Calculated properties

crystal & system & functional & remark & result \\
\hline
hydroxylated monoclinic HfO2(-111), with 2.3 terminal OH and 2.3 bridging OH per nm² & O atom (in C9H24HfN3O3; bonded to H and O; donating an H bond to O) of the adsorbed product of the step O-Hf(NEtMe)3* + O3 → O-Hf(NEtMe)2(NMeCHMe-OOOH)* (earlier: Hf(NEtMe)4 binds at O-H and loses NEtMe as HNEtMe), coverage 0.76 per nm² & r2SCAN ΔSCF on r2SCAN+rVV10 geometries & its lab check passed, but had no case like this; the product may have lower forms; less sure, as electrons probably drifted into a level that the hole pulls down & core-level O 1s binding energy (from the vacuum level of the adsorbate-free surface, calibrated to one measured line) 539.03 eV; core-level O 1s binding-energy shift (relative to the substrate's own line) 3.83 eV; final-state (screening) part of the O 1s shift (relative to the substrate's own line) 0.83 eV \\
the gas-phase insertion SiF4 + SiH2 → SiH2FSiF3 & - & PW6B95-D3(BJ)//ωB97X-D3(BJ) & the same calculation in ωB97M-V missed its lab check on activation energies & activation enthalpy at 298 K (from separated reactants, singlet path) 2.3 kJ/mol \\
HCOO on ethylbenzene-modified Ru(0001) (1.3 ethylbenzene molecules nm⁻²) & 1.59 nm² cell, PhEt: ethylbenzene & RPBE//rev-vdW-DF2 & the same calculation in rev-vdW-DF2 missed its lab check on clean surfaces & formation energy (against H2O(g), CH4(g) and H2(g)) 1.58 eV \\
perovskite SrTiO3 with 1 substitutional Ca_Ti and 1 V_O in 4 formula units & lowest-energy configuration found, zero stress, space group Cm, pseudocubic axes with a ≤ b ≤ c & r2SCAN+rVV10 & not checked against measurements; the perovskite cell is partly reconstructed; an anion lies between two sites, so this means little; the cell is polar, so this may be a frozen ferroelectric's response; omits the quantum motion that keeps real SrTiO3 non-polar; includes local shifts around the defects & ionic polarization from formal charges 33.8 μC/cm² \\
gas-phase reaction [Al(SiH3)3]2 → 2 Al(SiH3)3 & - & a collision-limit estimate on CCSD(T)//PBE0-D3(BJ) & not checked against measurements & log10 of an upper bound on the high-pressure rate constant in s⁻¹ (200 °C) 10.4; log10 of an upper bound on the high-pressure rate constant in s⁻¹ (300 °C) 12.3 \\
TiN(111), with a full layer of O in the places of the next N, after adsorbing 19.4 Cl per nm² & surface area of 0.93 nm² per cell & r2SCAN+rVV10 & a rebuilt layer, which a real surface needn't reach & number of broken back bonds in the cell 45 \\
amorphous InGaZnO4 of low density (5.53 g/cm³) & O atom (bonded to 3 In and 1 Zn; 3.99 Å from the defect) at an O vacancy holding one H (charge +1; as H on metal; the missing O was bonded to 3 Ga and 1 Zn; nearest metals Ga at 2.1 Å, Zn at 2.2 Å, Ga at 2.4 Å, Ga at 2.5 Å and Ga at 3.1 Å) & r2SCAN & such values missed their lab check; a learned potential made the glass; the structure isn't a minimum in HSE06 & quadrupole coupling C_Q of ¹⁷O -2.66 MHz; field-gradient asymmetry η 0.33 \\
4H-CSi & N_C-P_C associate, 4H polytype, charge +1, spin 1/2, on the hexagonal site of C and the hexagonal site of C, about C1 symmetry, nucleus: Si with 3 C at 1.87 to 1.89 Å and 1 N at 1.90 Å, 2.74 Å from the atom with the most spin & r2SCAN on HSE06 geometries & sensitive to the k-mesh & net spin on the atom (in its Voronoi cell) 0.088 electrons \\